formula	symmetry	case	functional	remark	result	lab value
CoNiCu	Imm2	-	revPBE	doubtful: it includes the strain energy of another functional's geometry	formation energy per atom 0.1 eV atom⁻¹	-
germanium(II) telluride	Pnma	(100)-oriented surface, 12.0-Å-thick slab	PBE	-	CBM depth below vacuum 3.6 eV	GeTe (R3m): electron affinity 4.2 eV (2e+20 carriers per cm³, from Al-Al2O3-GeTe junction, tunnelling)